Computed values

Task: estimate the HISS result for cubic CoGeMnZr (space group No. 216).
Answer: V/N 13.3 Å³/atom